First-principles data

tetragonal CuPt$_{5}$Co$_{4}$ in P4/mmm, no. 123 / DFT (LDA) / E$_{form}$ -0.1 eV/atom
orthorhombic Lu$_{4}$CSeS in Imma, no. 74 / PET-MAD-S 1.6 (machine-learned potential) (remark: without LO-TO splitting) / highest Γ-point phonon frequency 435 cm-1